Crystal, Symmetry, System, Functional, Remark, Result
NH3 adsorbed on Ru(0001) precovered with 1.3 dmpd per nm², -, "1.59 nm² cell, dmpd: 2,4-dimethylpentadienyl", optB88-vdW//rev-vdW-DF2, the same calculation in rev-vdW-DF2 missed its lab check on clean surfaces; the clean surface's cell may differ in width, coverage-induced change in adsorption energy from the clean surface (positive if weaker) 0.30 eV
gaseous In(NMe2), -, name: (dimethylamido)indium, B2GP-PLYP-D3(BJ)//ωB97X-D3(BJ), not checked against measurements, vertical ionization potential 7.40 eV; adiabatic IE 6.87 eV; EA (vertical) 0.02 eV
amorphous Si3N4 with 4.3 F and 4.3 NH per nm², -, "etch step (*N)3SiF + HF(g) + HF(g) → (*N)2SiF2 + *NH + HF(g) (HF breaking the Si-N back bond, with a second HF as the proton's relay), at the Si that starts bonded to F at 1.58, N at 1.73, N at 1.77 and N at 1.80 Å, whose 1.80 Å bond breaks, 1.16 nm² cell", r2SCAN+rVV10, "one patch of a glass that a learned potential made; one site of one small amorphous model; the surface is metastable, as it has a lower form", "Si-F distance at the transition state (a bond that the reaction forms) 2.38 Å; F-H distance at the transition state (a bond that the reaction forms) 1.27 Å; N-H distance at the transition state (a bond that the reaction forms) 1.09 Å; F-H distance at the transition state (a bond that the reaction breaks, shorter of two) 1.03 Å; F-H distance at the transition state (a bond that the reaction breaks, longer of two) 1.52 Å; scissile Si–N bond length in the transition structure 1.98 angstrom"
amorphous indium gallium zinc oxide with an atomic ratio of In:Ga:Zn = 2:2:1, -, "O atom (bonded to 2 In and 1 Zn; 1.62 Å from the defect) at interstitial H (charge -1; as a hydroxyl; nearest metals Ga at 2.3 Å, In at 2.5 Å, In at 2.7 Å, In at 2.9 Å and Zn at 3.2 Å)", r2SCAN, "such values missed their lab check; a learned potential made the glass; metals trap two of the electrons, and in HSE06 such forms are almost never as stable as charge +1", ¹⁷O quadrupolar coupling constant C_Q 4.16 MHz; asymmetry parameter η of the electric field gradient tensor 0.27
a bilayer of MoSSe (S-Mo-Se from the bottom) on MoSSe (Se-Mo-S from the bottom) sliding from AbA BaB to AbA CbC stacking, -, "sites lettered from the bottom, anions in capitals", optB86b-vdW, not checked against measurements; sensitive to the choice of valence shells, interlayer E_b (AbA BaB) 24.89 meV/Å^2; E_barrier for sliding from AbA BaB 18.11 meV per unit cell; energy barrier per unit area for sliding out of AbA BaB stacking 2.010 meV/Å^2; activation barrier E_a along the sliding path from AbA CbC stacking 10.00 meV per unit cell; peak shear stress between the layers on leaving the AbA BaB registry 481 MPa
lutetium monosilicide (LuSi), No. 63, silicon-on-lutetium-site plus lutetium monovacancy pair, RPBE, not checked against measurements; its lowest form is 2 × Lu vacancy plus Si interstitial, pair binding energy for 2 × Lu vacancy and Si interstitial (positive = bound) 2.67 eV
one added water molecule (whole or as two hydroxyls) in amorphous In-Ga-Zn oxide (In:Ga:Zn = 1:4:1), -, "charge 0, as a whole molecule, with O bonded to In at 2.31 Å", r2SCAN, a learned potential made the glass, "highest local vibrational mode frequency of the defect (harmonic, frozen host) 3599 cm⁻¹; atoms-in-molecules (AIM) charge on that oxygen atom -1.28 e"
"amorphous Si40C44H60 (SiC:H, [H] = 42 at.%)", -, "reaction Si-H + H2O → Si-OH + H2 of one molecule with one Si-H bond, at one 1.49 Å bond selected for a low transition-state energy, attacked Si coordinated by H (1.49 Å) and three C (1.85, 1.93 and 1.97 Å), leaving H by 1 Si", rev-vdW-DF2 on r2SCAN+rVV10 geometries, the same calculation in r2SCAN+rVV10 missed its lab check on reaction energies; the glass is a bond-switching model, "reaction energy ΔE (from the isolated molecule and bare glass, byproduct released as gas, negative if favorable) -0.90 eV"
a free-standing (-111) film of 6 cation layers cut from monoclinic (P21/c) HfO2, -, "bare, doped with 1 Ce for Hf per 44 Å² cell, dopants in the outermost cation layer", LDA on r2SCAN+rVV10 geometries, the same calculation in r2SCAN+rVV10 missed its lab check, segregation energy from the film's middle (negative if favorable) -1.108 eV per Ce
isolated Mo adatom on W(110) with 25% Ti in the top layer, -, -, r2SCAN+rVV10, the added element's arrangement is assumed, "minimum adatom–W distance in the ground-state adsorption geometry 2.46 angstrom; height above the topmost atom of the clean surface at the most stable adsorption site 1.72 angstrom; Bader charge at the most stable site -0.21 e; abs(m_s) of the adatom from Hirshfeld partitioning, lowest-energy adsorption site 0.00 Bohr magnetons"
Ag, Fm-3m, "jump of one solute Rh atom into a neighboring Ag vacancy, 2.9 Å jump with fractional vector 0, 0.5, 0.5", LAK + a wind-force scattering model, the same calculation in r2SCAN missed its lab check, "wind effective valence times resistivity, K, with the current parallel to the atomic jump (negative sign for a wind force along the electron flow) -320 μΩ-cm"
a-Al2O3 slab with 7.2 surface OH per nm², -, "reaction phenol → OPh* + H* (by O-H scission), surface cell area 1.11 nm²", r2SCAN+rVV10, one patch of a glass that a learned potential made; the slab has a lower form, "length of the H-O bond created by the reaction, measured in the product 0.98 angstrom; length of the O-Al bond created by the reaction, measured in the product 1.76 angstrom"
gas-phase reaction CdH → Cd + H, -, -, a collision-limit estimate on ωB97M-V//PBE0-D3(BJ), not checked against measurements, upper limit of log10 k∞ (k∞ in s⁻¹) at 200 °C 4.9; upper limit of log10 k∞ (k∞ in s⁻¹) at 300 °C 6.6; upper limit of log10 k∞ (k∞ in s⁻¹) at 400 °C 7.7
"dissociative (e,2e) reaction of gas-phase HfCl2Br2 leading to neutral HfClBr2 and the Cl⁺ ion", -, -, CCSD(T)//ωB97X-D3(BJ), not checked against measurements, 0 K thermochemical limit for the reaction 18.09 eV
amorphous indium gallium zinc oxide with an atomic ratio of In:Ga:Zn = 2:1:2, -, "O atom (bonded to 3 In and 1 Ga; 2.87 Å from the defect) at an O vacancy holding two H (charge +2; as one H on metal and a hydroxyl; the missing O was bonded to 2 In, 1 Ga and 1 Zn; nearest metals Zn at 1.9 Å, In at 2.2 Å, Ga at 2.4 Å, In at 2.6 Å and Zn at 3.2 Å)", HSE06 on r2SCAN geometries, such values missed their lab check; a learned potential made the glass, ¹⁷O quadrupolar coupling constant C_Q -1.42 MHz
α-quartz SiO2, P3221, "C on O's site, net spin 2 μB at charge 0 and 1 μB at charge -1", HISS, "such barriers missed their lab check, and real ones can be far lower", Marcus activation energy for electron capture by the defect in charge state 0 0.51 eV
OH-covered wurtzite ZnO(0001) with 5.6 bridging OH groups per nm², -, "reaction O-H* + Sn(tBu)(NMe2)3 → O-Sn(tBu)(NMe2)2* + HNMe2 (first ligand exchange), 1.08 nm² supercell", RPBE//r2SCAN+rVV10, not checked against measurements; the polar slab has an unscreened field, "E_ads before reaction (negative = bound) 0.87 eV; overall reaction energy, from separated reactants to separated products -0.04 eV; reaction energy from separated reactants to separated products, best site found 0.24 eV; energy of the adsorbed products relative to the separated reactants, before desorption 0.08 eV; E_des of the gaseous product -0.12 eV"
cubic scandium(III) oxide, -, "O vacancy, charge +2, atom: Sc with 5 O at 1.96 to 2.09 Å, 2.3 Å from the defect", r2SCAN, -, ground-state partial charge on scandium from Bader analysis 2.03 e; change in Sc Bader charge relative to the perfect crystal -0.05 e
Si dangling bond with two C back-bonds and one N back-bond near the nitridated SiO2/4H-SiC(11-20) interface, -, "0.6 Å into the 4H-SiC from interface 1, total charge 0, reaction: Si• + HCl → Si-Cl + H", r2SCAN+rVV10, one path at one site in one model; the start is hardly a minimum; the reactants have a lower arrangement; the products have a lower arrangement; not checked against measurements, ΔE_rxn -0.44 eV
amorphous InZnO_x (In/Zn = 5/1), -, "In atom (neighbours O at 2.01, 2.11, 2.12, 2.14 and 2.21 Å; nearest metal In at 3.15 Å; 5.15 Å from the defect) at an O vacancy (charge +1; the missing O was bonded to 1 In and 2 Zn; nearest metals Zn at 1.8 Å, In at 2.0 Å, Zn at 2.3 Å, In at 3.1 Å and In at 3.6 Å)", HSE06 on r2SCAN geometries, not checked against measurements; a learned potential made the glass; it may ionize in a larger cell; this method's Ga and In couplings were 30 to 70% too small in two measured radicals; the isotropic part lacks core polarization; this form is never the stable one in HSE06, isotropic ¹¹⁵In HFCC 60.9 MHz; A_min(¹¹⁵In) (hyperfine principal value of smallest magnitude) 58.1 MHz; principal hyperfine parameter A_ii of ¹¹⁵In (second largest in magnitude) 58.5 MHz; largest-magnitude eigenvalue of the In-115 hyperfine matrix 66.1 MHz
one Sc atom on free-standing graphene with a trivacancy, -, -, HSE06+rVV10 on r2SCAN+rVV10 geometries, the same calculation in r2SCAN+rVV10 missed its lab check, "binding energy at the most stable site, relative to the free atom (positive = bound) 7.16 eV; transition-state energy for penetration relative to the free atom -7.12 eV; energy change from an adatom on the pristine sheet to the most stable site -5.96 eV; energy difference between the penetration transition state and an adatom on the pristine sheet, positive if the transition state is higher -5.92 eV"
rutile-type TiO2, -, "(110) film at +3% biaxial strain, space group Ima2, the ideal rutile cell's axes a ≤ b", PBEsol on r2SCAN+rVV10 geometries, this method missed its lab check, electronic dielectric constant along a 6.90; ε^∞_bb 6.90; optical permittivity ε_∞ along c 8.28
InGaZnO4, P2/m, "vacancy of Ga next to interstitial H, Ga and Zn ordered in rows, charge -1, spin 1/2, about C1 symmetry, nucleus: O with 1 Ga at 1.89 Å and 1 Zn at 2.00 Å, with the most spin", HSE06, this charge is never the stable one, ¹⁷O A_iso -45.5 MHz; ¹⁷O dipolar hyperfine coupling T (A∥ = a_iso + 2T) -121 MHz; quadrupolar coupling constant χ of oxygen-17 -13.1 MHz; η_Q 0.43; net unpaired spin inside the atomic Voronoi polyhedron 0.797 electrons; s-orbital spin population in the atom's PAW sphere 0.012 electrons
gas-phase abstraction Ir(EtCp)(cod) + H → Ir(cyclo[CH2CH2CHCHCH2CHCHCH])(EtCp) + H2, -, "cod: 1,5-cyclooctadiene", ωB97M-V//ωB97X-D3(BJ), this method missed its lab check on activation energies, "ΔH‡ (298 K, doublet path, vs. separated reactants) 15.3 kJ/mol"
rock salt AlN with Zn on 16.7% of the cation sites and Hf on 16.7% of the cation sites, -, "stress-free, one quasi-random Al32Zn8Hf8N48 cell", LDA, not checked against measurements, cell length a 4.167 angstrom
Pd5ZnP, No. 123, "J ⟂ [010] within the (100) surface plane, single crystal, Fuchs-Sondheimer-type diffuse surfaces with p = 0", r2SCAN + a Boltzmann size-effect model, not checked against measurements; its bulk resistivity comes from a calculation that missed its lab check, electrical resistivity as a 5 nm thin film at 295 K 18.0 μΩ-cm; electrical resistivity as a 10 nm thin film at 295 K 14.7 μΩ-cm; electrical resistivity as a 20 nm thin film at 295 K 12.7 μΩ-cm
"La,Mo-codoped polar orthorhombic HfO2 (Pca2₁) with 12.5% La and 6.25% Mo on the cation sites", -, "cell relaxed to zero stress, single Hf26La4Mo2O64 SQS, all units switched together through Pbcm, oxygen penetrating the cation planes", LDA, not checked against measurements, polarisation switching barrier 156.8 meV per formula unit; end-point energy difference of the switching path (final minus initial) at fixed dopant arrangement 2.6 meV per formula unit; switched charge density along c divided by two (P_s) 73.9 μC/cm2
4H-SiC, P63mc, "B on C's site next to B on Si's site, 4H polytype, charge -1, spin 1/2, on the hexagonal site of Si and the quasi-cubic site of C, about Cs symmetry, nucleus: Si with 4 C at 1.89 to 1.92 Å, 3.05 Å from the atom with the most spin", PBEsol on HSE06 geometries, -, net unpaired spin inside the atomic Voronoi polyhedron 0.010 electrons
gaseous c-C4HF7, -, name: heptafluorocyclobutane, B2GP-PLYP-D3(BJ)//ωB97X-D3(BJ), -, vertical ionization potential 12.01 eV
θ-tantalum(III) nitride, No. 187, Mn substitutional on Ta, PBEsol, not checked against measurements, lowest eigenvalue of the elastic dipole tensor (positive for lattice expansion) -10.6 eV; intermediate principal elastic dipole component (sign convention: positive = expansive) -4.9 eV; largest principal value of the elastic dipole tensor (positive for lattice expansion) -4.9 eV
O/Pt(111) adsorption system (θ_O = 1/4 ML), -, -, PBEsol, the added element's arrangement is assumed, workfunction 5.82 eV
"thermal ALD, film: NiAl, starting surface: NiAl(110), mixed Al/Ni termination, pulse sequence: Ni(PF3)4, Al(CH3)3", -, "doses: 10 Pa for 2 s then 100 Pa for 10 s, with 5 s purges", a mean-field microkinetic model on rev-vdW-DF2 (worse than guessing on published processes), "this model missed its lab check; saturation is unsure, as dense layers rebuild the surface; no growth of NiAl, with solid C favoured; that may be false, as this functional puts deposition too far uphill; not yet steady", net Al gain per ALD cycle at a substrate temperature of 300 °C 0.026 atoms/nm²; net Ni gain per ALD cycle at a substrate temperature of 300 °C 0.00 atoms/nm²; net Al gain per ALD cycle at a substrate temperature of 400 °C 0.11 atoms/nm²; net Ni gain per ALD cycle at a substrate temperature of 400 °C 0.00 atoms/nm²